Computed values

formula & symmetry & system & method & remark & result \\
\hline
CSi & P6$_{3}$mc & substitutional B on the C site at the Si core of the basal 90° Shockley partial dislocation, 4H polytype, Burgers vector 1/3⟨1-100⟩, line along ⟨11-20⟩, glide plane (0001), core structure: glide set, with the double-period reconstruction, one defect per 12.3 Å of line & HSE06 on r2SCAN geometries & the same calculation in r2SCAN missed its lab check in Si & binding energy to the dislocation (positive if they attract, charge -1) 0.97 eV; binding energy to the dislocation (positive if they attract, charge +1) 3.30 eV \\
Si & Fd$\bar{3}$m & In_Si at a Lomer edge dislocation, Burgers vector 1/2⟨110⟩, line along ⟨110⟩, glide plane (001), core structure: 5/7 ring, one defect per 15.4 Å of line & dielectric-dependent r2SCAN hybrid on r2SCAN geometries & the same calculation in r2SCAN missed its lab check; the crystal between the cell's cores is strongly sheared & binding energy to the dislocation (positive if they attract, charge -1) 1.53 eV \\